Calculated properties

At the r²SCAN level, Ag2C2La5 in Pbam, no. 55 shows a main component Vzz of the EFG tensor at Ag of 9.38 ×10²¹ V/m², a ηQ(Ag) of 0.70, a main component Vzz of the EFG tensor at C of -2.79 ×10²¹ V/m² and a ηQ(C) of 0.45.

At the r²SCAN level, MnAu4Al2 in I4/mmm shows a main component Vzz of the EFG tensor at Mn of 0.73 ×10²¹ V/m², a ηQ(Mn) of 0.00, a magnitude of the Mn quadrupole coupling constant of 5.81 MHz, a highest NQR transition frequency for Mn of 1.74 MHz, a main component Vzz of the EFG tensor at Al of 0.71 ×10²¹ V/m² and a ηQ(Al) of 0.46.

According to r²SCAN, AgLa2MnSe5 in Cmcm, no. 63 has a main component Vzz of the EFG tensor at Mn of 1.98 ×10²¹ V/m², a ηQ(Mn) of 0.87, a magnitude of the Mn quadrupole coupling constant of 15.8 MHz and a highest NQR transition frequency for Mn of 4.27 MHz.

At the r²SCAN level, LiCrHfSe4 in P2/m shows a main component Vzz of the EFG tensor at Li of 0.009 ×10²¹ V/m², a ηQ(Li) of 0.54, a magnitude of the Li quadrupole coupling constant of 0.0087 MHz, a highest NQR transition frequency for Li of 0.0045 MHz, a main component Vzz of the EFG tensor at Cr of 1.15 ×10²¹ V/m² and a ηQ(Cr) of 0.78.

At the r²SCAN+U+rVV10 level, Ag2Cl9FeRb3 in P-3m1, no. 164 shows a main component Vzz of the EFG tensor at Ag of 0.18 ×10²¹ V/m², a ηQ(Ag) of 0.00, a main component Vzz of the EFG tensor at Fe of 0.30 ×10²¹ V/m² and a ηQ(Fe) of 0.00.

At the r²SCAN+rVV10 level, K3Li3As2 in R-3m shows a main component Vzz of the EFG tensor at Li of -0.44 ×10²¹ V/m², a ηQ(Li) of 0.04, a magnitude of the Li quadrupole coupling constant of 0.429 MHz, a highest NQR transition frequency for Li of 0.215 MHz, a main component Vzz of the EFG tensor at As of -2.40 ×10²¹ V/m² and a ηQ(As) of 0.00.

At the r²SCAN level, Hg2MgZr in P4/mmm, no. 123 shows a main component Vzz of the EFG tensor at Mg of -0.01 ×10²¹ V/m², a main component Vzz of the EFG tensor at Zr of 5.19 ×10²¹ V/m², a ηQ(Zr) of 0.00, a magnitude of the Zr quadrupole coupling constant of 22.1 MHz and a highest NQR transition frequency for Zr of 6.62 MHz.

At the r²SCAN level, Ba2GaSi3Zn4 in P-4m2, no. 115 shows a main component Vzz of the EFG tensor at Ba of 4.77 ×10²¹ V/m², a ηQ(Ba) of 0.42, a magnitude of the Ba quadrupole coupling constant of 27.2 MHz, a highest NQR transition frequency for Ba of 14.0 MHz, a main component Vzz of the EFG tensor at Ga of -10.4 ×10²¹ V/m² and a ηQ(Ga) of 0.00.

According to r²SCAN+rVV10, NaZn2GaBr6 in C2/c has a main component Vzz of the EFG tensor at Na of -0.63 ×10²¹ V/m², a ηQ(Na) of 0.09, a magnitude of the Na quadrupole coupling constant of 1.59 MHz, a highest NQR transition frequency for Na of 0.796 MHz, a main component Vzz of the EFG tensor at Zn of 2.54 ×10²¹ V/m² and a ηQ(Zn) of 0.94.

According to r²SCAN+rVV10, CaCl6Cs2Hg in Fm-3m, no. 225 has a main component Vzz of the EFG tensor at Cs of 0.00 ×10²¹ V/m², a main component Vzz of the EFG tensor at Ca of 0.00 ×10²¹ V/m², a main component Vzz of the EFG tensor at Hg of 0.00 ×10²¹ V/m², a main component Vzz of the EFG tensor at Cl of 9.46 ×10²¹ V/m², a ηQ(Cl) of 0.00 and a magnitude of the Cl quadrupole coupling constant of 18.7 MHz.

At the r²SCAN level, Hf4S8Sc in R-3m, no. 166 shows a main component Vzz of the EFG tensor at Sc of 0.71 ×10²¹ V/m², a ηQ(Sc) of 0.00, a magnitude of the Sc quadrupole coupling constant of 3.79 MHz and a highest NQR transition frequency for Sc of 0.812 MHz.

According to r²SCAN+rVV10, GeSeTe in Immm, no. 71 has a main component Vzz of the EFG tensor at Se of -39.4 ×10²¹ V/m² and a ηQ(Se) of 0.39.